Simulation summary

monoclinic MnFe7(PO4)8 (Pm)
functional: HSE06
calculated band gap Eg: 3.23 eV

hurlbutite (CaBe2(PO4)2)
functional: HSE06
calculated band gap Eg: 7.87 eV

monoclinic MnCmTeO6 (C2/c)
functional: HSE06
calculated band gap Eg: 3.00 eV

monoclinic ZnMnCl4 (P2/m)
functional: HSE06
calculated band gap Eg: 4.70 eV

orthorhombic KNaS3 (Cmc21)
functional: HSE06
calculated band gap Eg: 2.34 eV

AgMnOSe (P4/nmm)
functional: HSE06
calculated band gap Eg: 0.00 eV

monoclinic VPS4 (C2/m)
functional: HSE06
calculated band gap Eg: 0.89 eV

monoclinic CsCrP2Se3S4 (C2)
functional: HSE06
calculated band gap Eg: 2.74 eV

monoclinic CuInHfTe3 (P21/m)
functional: HSE06
calculated band gap Eg: 0.42 eV

tetragonal ordered Cs1.5K0.5Po (P-4m2)
functional: r²SCAN+rVV10
calculated band gap Eg: 1.62 eV

tetragonal LaMg2SnGe (I4mm)
functional: r2SCAN
calculated band gap Eg: 0.00 eV

K2Pa2USe6 (C2/m)
functional: HSE06
calculated band gap Eg: 0.00 eV

triclinic C9H17CoN6 (P-1)
functional: r²SCAN+rVV10
calculated band gap Eg: 3.53 eV

cubic Cu13CrGe3S16 (P-43n)
functional: r2SCAN
calculated band gap Eg: 0.00 eV

AgAlSnS4 (Imma)
functional: HSE06
calculated band gap Eg: 1.41 eV

tetragonal InHfIrO6 (P42nm)
functional: HSE06
calculated band gap Eg: 1.80 eV

rhombohedral Li2CdNiF6 (R3)
functional: HSE06
calculated band gap Eg: 5.53 eV

monoclinic Na2W4O13 (C2/m)
functional: HSE06
calculated band gap Eg: 2.55 eV
experiment: Na2W4O13 (P-1): band gap = 3.1 eV

cubic BaSrMgTeO6 (F-43m)
functional: HSE06
calculated band gap Eg: 4.18 eV

cubic Nb6FeSn (Pm-3)
functional: r2SCAN
calculated band gap Eg: 0.00 eV

monoclinic YAm5N6 (C2/m)
functional: HSE06
calculated band gap Eg: 0.00 eV

orthorhombic AgCuCo2F8 (Cmmm)
functional: HSE06
calculated band gap Eg: 0.41 eV

monoclinic BaHf2F10 (C2/c)
functional: HSE06
calculated band gap Eg: 9.09 eV

monoclinic Rb3Y2PaS6 (C2/m)
functional: HSE06
calculated band gap Eg: 0.00 eV